| compound | case | method | average nearest-neighbour interatomic distance [Å] | geometric thickness (center to center of the outermost atoms) [Å] | shortest S nearest-neighbour distance [Å] | first-shell S bond distance (max.) [Å] |
|---|---|---|---|---|---|---|
| GaS | sheet, +2.4% in-plane biaxial strain | DFT-PBE | 2.388 | 4.546 | 2.388 | 2.388 |